First-principles data

| crystal | case | functional | remark | Si-Cl distance at the transition state (a bond that the reaction forms, shorter of two) [Å] | Si-Cl distance at the transition state (a bond that the reaction forms, longer of two) [Å] | Cl···Cl separation in the transition state, a bond that is broken [Å] | Si···Si separation in the transition state, a bond that is broken [Å] | minimum possible magnitude of the TS imaginary frequency [cm^-1] |
|---|---|---|---|---|---|---|---|---|
| Si(100)-(2×1), with one Cl on each dimer atom | etch step (*Si)2SiCl2 + Cl2(g) → (*Si)SiCl3 + *SiCl (Cl2 breaking the Si-Si back bond; once the site has reacted with 1 Cl2), 1.18 nm² cell | r2SCAN+rVV10 | includes the strain of a crowded layer | 3.01 | 4.51 | 2.05 | 2.56 | 55 |